{"compound": "ITeV", "space_group": "#11", "system": "ultrathin sheet, number of layers: 1", "method": "HSEsol", "net spin moment [μB/atom]": 0.67}
{"compound": "Zr3TiB2", "space_group": "Cm", "method": "mBEEF", "E_form [eV per atom]": -0.43}
{"compound": "Ag4Mg2Sr", "space_group": "#139", "method": "DFT-PBEsol", "mean atomic volume [A^3/atom]": 20.6}
{"compound": "C15 Al2Sc", "space_group": "#227", "method": "LAK", "mean density of states in a window of roughly ±0.4 eV centred on E_F [states/eV per atom]": 0.473}
{"compound": "Al6BaPt", "space_group": "#123", "system": "Al_Pt× defect, supercell of 32 atoms", "method": "DFT-PBEsol", "mean density of states in a window of roughly ±0.4 eV centred on E_F [states/eV per atom]": 0.264}
{"compound": "CuIn2Ni2", "system": "film, in (11-20) orientation,, ≈8-Å-thick layer with the outermost In substituted by Ag, indices in the ordered crystal's lattice basis", "method": "DFT-r2SCAN", "remark": "doubtful", "mean density of states in a window of roughly ±0.2 eV centred on E_F [states/eV per atom]": 0.470}
{"compound": "ZrTe3", "space_group": "P21/m", "system": "sheet, 2 layers", "method": "r2SCAN+D3(BJ)", "⟨d_NN⟩ [Å]": 2.887, "thickness t measured between outermost atomic centres [Å]": 16.92, "avg. interlayer spacing [Å]": 10.11}
{"compound": "WRu2", "space_group": "I41/amd", "system": "(001) surface, 11.7 Å film", "method": "WC", "remark": "doubtful: it includes the strain energy of another functional's geometry", "surface energy γ [J/m^2]": 3.65}